Relaxed structures from a DFT study of Sn on Ga's site at the As core of the 30° Shockley partial in GaAs (F-43m)

They can include metastable forms and reference structures, such as a clean host or a free molecule. Learned potentials proposed many of the starting structures, and made any amorphous part.

The defect in the dipole's cell (As288Ga287Sn, charge +1), relaxed in r2SCAN:
576
Lattice="21.4436 -19.6645 0.9696 20.3312 19.6645 -0.8532 0 0 16.0337" pbc="T T T"
As 12.497 9.415 -0.363
Ga 28.724 10.218 -0.287
As 17.202 6.134 -0.185
As 24.153 6.12 -0.152
Ga 19.524 6.943 -0.151
Ga 26.46 6.932 -0.206
As 19.492 9.395 -0.164
As 26.427 9.384 -0.21
Ga 14.835 10.221 -0.234
Ga 21.809 10.205 -0.158
As 14.857 12.679 -0.206
Ga 24.115 13.471 -0.152
As 21.916 2.85 -0.072
Ga 17.277 3.684 -0.121
Ga 24.222 3.669 -0.098
As 21.805 12.659 -0.123
Ga 17.191 13.489 -0.132
As 24.133 15.926 -0.078
Ga 22.028 0.399 0.046
As 17.252 15.944 -0.047
Ga 19.582 16.777 -0.02
As 12.977 -0.471 0.131
Ga 15.222 0.409 0.054
Ga 26.86 -2.856 0.236
Ga 12.991 -2.935 0.286
As 31.643 -3.582 0.394
Ga 10.729 -6.314 0.47
Ga 31.623 -6.061 0.492
As 10.757 -3.902 0.475
As 8.392 -7.012 0.595
Ga 6.095 -2.917 0.713
As 6.129 -0.44 0.842
Ga 34.001 -2.805 0.86
Ga 3.893 0.437 0.962
As 41.224 -0.424 1.098
Ga 38.934 0.411 1.159
As 4.199 2.884 1.199
Ga 6.54 3.709 1.217
As 34.163 -0.365 1.278
As 6.62 6.158 1.361
Ga 34.489 3.745 1.505
As 34.526 6.187 1.536
Ga 8.95 6.97 1.507
As 11.489 2.767 1.575
Ga 11.332 10.267 1.611
As 32.19 2.993 1.675
As 13.699 6.139 1.715
Ga 29.91 6.991 1.671
As 29.892 9.431 1.693
As 9.581 -0.631 1.761
Ga 13.794 3.689 1.795
Ga 27.682 3.676 1.85
As 27.623 6.132 1.79
Ga 16.034 6.953 1.805
As 16.006 9.407 1.784
As 22.964 9.387 1.842
Ga 18.334 10.216 1.838
Ga 25.274 10.197 1.803
As 25.263 12.649 1.834
As 18.44 2.856 1.909
As 25.384 2.854 1.91
Ga 20.754 3.671 1.92
As 20.684 6.123 1.862
Ga 22.998 6.935 1.853
As 18.342 12.671 1.874
Ga 20.662 13.486 1.892
As 23.22 -0.42 2.048
As 30.043 -0.408 1.954
Ga 25.521 0.402 2.009
As 20.709 15.942 1.976
Ga 23.024 16.77 1.957
As 16.281 -0.418 2.115
Ga 11.778 0.347 2.073
Ga 18.581 0.407 2.07
As 18.728 -16.789 2.208
Ga 21.037 -15.956 2.174
As 21.043 -3.685 2.191
Ga 16.412 -2.873 2.218
Ga 23.355 -2.87 2.192
As 21.102 -13.502 2.251
Ga 16.496 -12.671 2.312
Ga 23.418 -12.679 2.258
As 16.501 -10.221 2.335
As 23.445 -10.225 2.288
Ga 18.808 -9.406 2.291
Ga 25.767 -9.407 2.329
As 18.788 -6.954 2.274
As 25.765 -6.953 2.305
Ga 21.099 -6.138 2.257
As 14.119 -3.71 2.308
As 28.051 -3.675 2.284
Ga 30.373 -2.819 2.32
Ga 14.156 -6.166 2.353
Ga 28.089 -6.129 2.376
Ga 9.555 -3.025 2.408
Ga 32.17 0.653 2.377
As 30.445 -10.231 2.477
Ga 11.876 -9.447 2.467
As 11.862 -7.003 2.495
As 32.794 -6.926 2.534
Ga 7.234 -6.209 2.614
As 7.248 -3.761 2.667
Ga 7.474 0.355 2.736
Ga 35.139 -6.144 2.756
As 35.192 -3.689 2.842
Ga 37.548 -2.888 2.936
As 2.831 -0.427 2.974
Ga 0.546 0.42 3.035
As 37.791 -0.436 3.146
Ga 35.508 0.366 3.243
As 7.657 2.793 3.255
As 35.616 2.855 3.46
Sn 10.162 3.582 3.634
As 10.165 6.214 3.588
Ga 33.379 6.985 3.56
As 12.503 9.431 3.65
Ga 31.085 3.844 3.689
As 31.051 6.259 3.679
Ga 12.546 6.968 3.702
Ga 28.738 10.217 3.718
As 14.943 2.85 3.846
As 28.842 2.859 3.842
As 17.197 6.128 3.827
Ga 26.468 6.944 3.8
As 19.494 9.395 3.844
As 26.433 9.396 3.797
Ga 14.841 10.234 3.777
As 14.851 12.692 3.806
As 21.921 2.853 3.934
Ga 17.273 3.676 3.895
Ga 24.224 3.669 3.909
As 24.162 6.123 3.854
Ga 19.522 6.941 3.859
Ga 21.812 10.209 3.851
As 21.817 12.665 3.884
Ga 17.185 13.493 3.882
Ga 24.131 13.481 3.856
As 24.178 15.941 3.929
Ga 22.064 0.402 4.043
Ga 28.914 0.379 3.98
As 17.236 15.947 3.974
Ga 19.563 16.775 3.994
As 19.769 -0.418 4.064
As 26.628 -0.422 4.057
Ga 15.07 0.403 4.092
As 22.179 -16.783 4.173
Ga 17.576 -15.964 4.23
Ga 24.501 -15.946 4.185
As 17.579 -3.692 4.219
As 24.53 -3.69 4.22
Ga 19.88 -2.87 4.186
As 12.742 -0.445 4.205
As 17.638 -13.506 4.299
As 24.576 -13.493 4.268
Ga 19.945 -12.682 4.264
Ga 26.9 -12.672 4.33
As 19.963 -10.226 4.292
As 26.945 -10.215 4.349
Ga 22.277 -9.408 4.289
As 15.328 -6.967 4.342
As 22.263 -6.955 4.271
Ga 17.631 -6.145 4.28
Ga 24.583 -6.142 4.294
Ga 12.942 -2.901 4.303
Ga 26.848 -2.864 4.253
As 13.05 -10.244 4.438
Ga 15.348 -9.416 4.352
As 29.296 -6.925 4.408
As 31.66 -3.581 4.399
Ga 29.275 -9.394 4.459
Ga 10.671 -6.152 4.487
Ga 31.629 -6.061 4.5
As 10.637 -3.669 4.501
As 8.384 -6.998 4.603
Ga 6.165 -2.919 4.723
As 6.41 -0.451 4.823
Ga 34.041 -2.843 4.854
Ga 4.083 0.411 4.939
Ga 32.257 0.648 4.86
As 41.153 -0.424 5.128
Ga 38.864 0.415 5.202
As 4.225 2.871 5.209
As 34.381 -0.431 5.274
Ga 6.551 3.698 5.306
As 6.636 6.153 5.366
Ga 34.51 3.751 5.484
As 34.534 6.191 5.544
As 32.229 2.973 5.638
Ga 8.961 6.964 5.596
Ga 11.332 10.269 5.631
As 13.69 6.128 5.744
Ga 29.904 7.001 5.71
As 29.89 9.438 5.714
As 11.458 2.759 5.839
Ga 13.793 3.673 5.828
Ga 27.673 3.68 5.828
As 27.618 6.136 5.798
Ga 16.029 6.948 5.817
As 16.004 9.403 5.792
Ga 18.334 10.212 5.846
Ga 25.272 10.192 5.813
As 25.257 12.642 5.849
As 30.244 -0.351 5.948
As 18.446 2.857 5.919
As 25.377 2.854 5.919
Ga 20.758 3.671 5.928
As 20.686 6.123 5.869
Ga 22.999 6.933 5.858
As 22.962 9.385 5.85
As 18.346 12.667 5.879
Ga 20.666 13.486 5.896
Ga 18.601 0.407 6.043
Ga 25.484 0.401 6.047
As 20.717 15.942 5.974
Ga 23.031 16.777 5.952
As 16.309 -0.425 6.064
As 23.193 -0.423 6.075
As 18.714 -16.787 6.221
Ga 21.026 -15.954 6.188
As 21.04 -3.687 6.205
Ga 16.413 -2.879 6.212
Ga 23.351 -2.872 6.204
As 21.097 -13.499 6.261
Ga 16.502 -12.668 6.318
Ga 23.413 -12.672 6.273
As 16.503 -10.219 6.348
As 23.446 -10.218 6.297
Ga 18.809 -9.405 6.302
Ga 25.77 -9.4 6.344
As 18.786 -6.953 6.288
As 25.773 -6.944 6.314
Ga 14.162 -6.17 6.347
Ga 21.097 -6.139 6.27
As 14.121 -3.715 6.289
As 28.075 -3.656 6.288
Ga 30.401 -2.782 6.319
Ga 11.633 0.318 6.292
Ga 11.877 -9.45 6.441
As 11.865 -7.008 6.437
Ga 28.101 -6.115 6.384
As 30.447 -10.235 6.494
As 32.791 -6.925 6.547
Ga 7.228 -6.224 6.634
Ga 9.522 -3.026 6.627
As 7.224 -3.783 6.716
Ga 35.133 -6.142 6.778
As 35.176 -3.685 6.879
As 2.869 -0.419 6.915
Ga 7.35 0.427 6.947
Ga 37.528 -2.876 6.958
Ga 0.578 0.42 6.991
As 37.707 -0.418 7.202
As 9.511 -0.63 7.261
Ga 35.411 0.444 7.334
As 7.754 2.85 7.293
As 35.599 2.901 7.481
As 10.156 6.094 7.612
Ga 33.372 6.99 7.567
Ga 10.126 3.621 7.682
Ga 31.087 3.725 7.675
As 31.07 6.177 7.677
Ga 12.495 6.947 7.717
As 12.497 9.415 7.659
Ga 28.724 10.217 7.73
As 28.814 2.883 7.839
As 17.203 6.136 7.837
Ga 26.46 6.932 7.811
As 26.428 9.384 7.807
Ga 14.836 10.222 7.786
As 14.858 12.68 7.812
Ga 29.001 0.44 7.912
As 14.966 2.851 7.869
As 21.917 2.85 7.946
Ga 17.281 3.686 7.905
Ga 24.223 3.669 7.919
As 24.154 6.12 7.865
Ga 19.526 6.944 7.867
As 19.493 9.396 7.854
Ga 21.81 10.206 7.859
As 21.807 12.661 7.894
Ga 17.191 13.49 7.885
Ga 24.116 13.473 7.866
As 24.137 15.929 7.941
As 26.7 -0.409 8.033
As 17.252 15.944 7.97
Ga 19.582 16.777 7.997
As 19.726 -0.417 8.083
Ga 15.225 0.408 8.073
Ga 22.029 0.399 8.063
As 22.183 -16.784 8.174
Ga 17.577 -15.959 8.247
Ga 24.504 -15.95 8.191
As 17.562 -3.687 8.23
As 24.54 -3.683 8.226
Ga 19.867 -2.868 8.195
As 12.983 -0.472 8.179
As 17.637 -13.502 8.31
As 24.58 -13.496 8.269
Ga 19.945 -12.681 8.275
Ga 26.909 -12.683 8.342
As 19.966 -10.225 8.301
Ga 22.28 -9.406 8.3
As 22.27 -6.952 8.279
Ga 17.618 -6.142 8.291
Ga 24.589 -6.136 8.302
Ga 12.991 -2.935 8.312
Ga 26.86 -2.856 8.253
As 13.028 -10.224 8.447
As 26.947 -10.222 8.358
Ga 15.337 -9.416 8.361
As 15.313 -6.963 8.353
As 29.292 -6.926 8.419
As 31.643 -3.582 8.411
Ga 29.276 -9.395 8.474
Ga 10.73 -6.315 8.488
Ga 31.623 -6.061 8.513
As 10.758 -3.904 8.496
As 8.393 -7.013 8.613
Ga 6.099 -2.907 8.736
Ga 34 -2.805 8.878
As 6.139 -0.43 8.875
Ga 3.9 0.442 8.982
As 41.224 -0.424 9.115
Ga 38.933 0.412 9.176
As 4.215 2.885 9.221
As 34.163 -0.365 9.295
Ga 6.57 3.693 9.289
As 6.633 6.149 9.385
Ga 34.488 3.745 9.522
As 34.526 6.187 9.552
Ga 8.973 6.944 9.579
Ga 11.328 10.263 9.636
As 11.432 2.807 9.713
As 32.19 2.993 9.691
As 13.693 6.136 9.742
Ga 29.91 6.991 9.688
As 29.892 9.43 9.711
As 9.582 -0.629 9.785
Ga 13.749 3.682 9.821
As 27.623 6.131 9.807
Ga 16.025 6.951 9.825
As 16.004 9.405 9.803
Ga 25.274 10.198 9.82
As 18.441 2.856 9.932
As 25.384 2.854 9.927
Ga 20.755 3.672 9.939
Ga 27.682 3.675 9.867
As 20.684 6.123 9.88
Ga 22.998 6.935 9.87
As 22.964 9.387 9.859
Ga 18.332 10.215 9.856
As 25.264 12.649 9.851
As 18.342 12.67 9.892
Ga 20.662 13.486 9.91
As 30.043 -0.408 9.971
Ga 25.521 0.402 10.026
As 20.71 15.942 9.993
Ga 23.024 16.772 9.974
As 16.282 -0.418 10.135
As 23.22 -0.42 10.065
Ga 11.763 0.388 10.099
Ga 18.582 0.407 10.088
As 18.726 -16.789 10.226
Ga 21.034 -15.956 10.194
As 21.043 -3.685 10.207
Ga 16.412 -2.872 10.236
Ga 23.355 -2.87 10.208
As 21.102 -13.501 10.268
Ga 16.496 -12.671 10.328
Ga 23.418 -12.679 10.279
As 23.445 -10.224 10.306
Ga 18.808 -9.406 10.308
Ga 25.767 -9.407 10.35
As 18.788 -6.954 10.291
As 25.764 -6.952 10.323
Ga 21.099 -6.137 10.274
As 14.121 -3.713 10.33
As 28.051 -3.674 10.301
Ga 30.373 -2.819 10.337
As 16.501 -10.222 10.352
Ga 14.157 -6.168 10.372
Ga 28.089 -6.128 10.395
Ga 9.556 -3.02 10.427
Ga 32.17 0.653 10.394
As 30.447 -10.249 10.501
Ga 11.877 -9.448 10.484
As 11.863 -7.004 10.514
As 32.794 -6.929 10.552
Ga 7.234 -6.208 10.631
As 7.25 -3.762 10.685
Ga 35.137 -6.146 10.775
Ga 7.493 0.411 10.76
As 35.191 -3.69 10.859
Ga 37.547 -2.889 10.954
As 2.832 -0.426 10.99
Ga 0.547 0.42 11.051
As 37.79 -0.437 11.162
Ga 35.507 0.366 11.26
As 7.793 2.827 11.272
As 35.615 2.854 11.477
Ga 10.162 3.594 11.625
As 10.163 6.078 11.608
Ga 33.379 6.985 11.578
Ga 31.085 3.844 11.706
As 31.051 6.258 11.696
Ga 12.493 6.94 11.717
As 12.496 9.411 11.666
Ga 28.738 10.217 11.735
As 17.194 6.127 11.844
Ga 26.468 6.944 11.817
As 26.433 9.396 11.814
Ga 14.83 10.225 11.794
As 14.848 12.685 11.823
As 14.931 2.854 11.864
As 28.842 2.859 11.859
Ga 17.26 3.674 11.913
Ga 24.225 3.67 11.926
As 24.162 6.123 11.871
Ga 19.518 6.94 11.876
As 19.493 9.394 11.861
Ga 21.811 10.209 11.867
As 21.818 12.665 11.901
Ga 17.181 13.49 11.898
Ga 24.131 13.483 11.873
As 24.18 15.943 11.945
Ga 28.914 0.379 11.997
As 21.923 2.852 11.951
As 17.234 15.944 11.991
Ga 19.561 16.774 12.01
As 19.77 -0.419 12.082
As 26.627 -0.421 12.074
Ga 15.06 0.409 12.106
Ga 22.065 0.402 12.06
As 22.18 -16.782 12.189
Ga 17.574 -15.964 12.248
Ga 24.504 -15.949 12.2
As 17.579 -3.692 12.236
As 24.53 -3.69 12.237
Ga 19.881 -2.87 12.203
As 12.735 -0.44 12.218
As 17.637 -13.506 12.315
As 24.578 -13.495 12.284
Ga 19.944 -12.682 12.28
Ga 26.906 -12.677 12.346
As 19.962 -10.226 12.309
Ga 22.276 -9.407 12.306
As 22.263 -6.954 12.288
Ga 17.631 -6.145 12.297
Ga 24.582 -6.141 12.311
Ga 12.941 -2.893 12.319
Ga 26.847 -2.863 12.27
As 26.946 -10.218 12.366
Ga 15.349 -9.418 12.369
As 15.329 -6.97 12.359
As 29.296 -6.927 12.424
As 31.66 -3.581 12.416
As 13.05 -10.244 12.455
Ga 29.278 -9.396 12.475
Ga 10.672 -6.151 12.504
Ga 31.628 -6.061 12.517
As 10.638 -3.668 12.518
As 8.385 -6.998 12.619
Ga 6.167 -2.909 12.736
As 6.413 -0.442 12.828
Ga 34.041 -2.844 12.871
Ga 32.257 0.648 12.877
Ga 4.086 0.415 12.951
As 41.152 -0.425 13.143
Ga 38.863 0.415 13.218
As 4.241 2.873 13.216
As 34.381 -0.432 13.291
Ga 6.582 3.684 13.262
As 6.641 6.143 13.377
Ga 34.51 3.75 13.502
As 34.534 6.19 13.561
Ga 8.976 6.945 13.561
Ga 11.328 10.265 13.639
As 11.39 2.782 13.717
As 32.228 2.973 13.655
As 13.68 6.118 13.749
Ga 29.904 7.001 13.727
As 29.89 9.438 13.731
Ga 13.728 3.657 13.83
Ga 27.673 3.681 13.845
As 27.618 6.136 13.815
Ga 16.016 6.941 13.83
As 16 9.397 13.807
Ga 25.272 10.193 13.83
As 18.446 2.856 13.931
As 25.377 2.854 13.937
Ga 20.757 3.671 13.943
As 20.686 6.123 13.885
Ga 22.999 6.933 13.874
As 22.962 9.385 13.867
Ga 18.33 10.209 13.862
As 25.257 12.643 13.865
As 18.344 12.665 13.895
Ga 20.664 13.485 13.912
As 30.244 -0.351 13.965
As 20.716 15.941 13.99
Ga 23.031 16.777 13.965
As 16.306 -0.423 14.077
As 23.193 -0.423 14.093
Ga 18.598 0.407 14.058
Ga 25.484 0.402 14.065
As 18.713 -16.787 14.237
Ga 21.025 -15.954 14.202
As 21.04 -3.687 14.223
Ga 16.413 -2.877 14.228
Ga 23.351 -2.872 14.221
As 21.097 -13.499 14.277
Ga 16.502 -12.669 14.335
Ga 23.412 -12.672 14.285
As 23.446 -10.218 14.313
Ga 18.809 -9.405 14.319
As 18.787 -6.953 14.306
As 25.773 -6.943 14.33
Ga 21.097 -6.139 14.286
As 14.123 -3.717 14.3
As 28.074 -3.655 14.304
Ga 30.401 -2.782 14.335
Ga 11.622 0.377 14.286
As 16.503 -10.219 14.366
Ga 25.769 -9.399 14.356
Ga 14.162 -6.171 14.363
Ga 28.1 -6.113 14.398
As 30.448 -10.248 14.503
Ga 11.877 -9.45 14.458
As 11.865 -7.008 14.454
As 32.79 -6.928 14.562
Ga 7.228 -6.222 14.648
Ga 9.523 -3.018 14.64
As 7.225 -3.78 14.727
Ga 35.132 -6.144 14.793
As 35.176 -3.687 14.895
As 2.867 -0.419 14.926
Ga 37.527 -2.877 14.974
Ga 0.577 0.42 15.006
Ga 7.348 0.425 14.954
As 37.707 -0.418 15.218
As 9.514 -0.62 15.27
As 7.744 2.851 15.29
Ga 35.411 0.443 15.351
As 35.6 2.9 15.498
Ga 10.117 3.628 15.589
As 10.156 6.098 15.61
Ga 33.372 6.99 15.584
Ga 31.087 3.725 15.692
As 31.07 6.177 15.694
Ga 12.495 6.947 15.718
Ga 29.001 0.44 15.929
As 14.962 2.85 15.859
As 28.815 2.883 15.856
As 19.725 -0.417 16.099
As 26.7 -0.409 16.05
As 22.185 -16.784 16.186
Ga 24.507 -15.951 16.19
As 17.562 -3.687 16.246
As 24.54 -3.683 16.243
Ga 19.867 -2.868 16.212
Ga 17.577 -15.959 16.264
As 17.637 -13.502 16.327
As 24.579 -13.497 16.282
Ga 19.945 -12.681 16.291
Ga 26.906 -12.682 16.337
As 19.966 -10.225 16.318
Ga 22.28 -9.406 16.315
As 22.27 -6.952 16.296
Ga 17.618 -6.142 16.308
Ga 24.589 -6.136 16.318
As 26.946 -10.222 16.37
Ga 15.337 -9.415 16.378
As 15.313 -6.963 16.37
As 29.292 -6.925 16.432
As 13.028 -10.224 16.464
Ga 29.274 -9.393 16.473
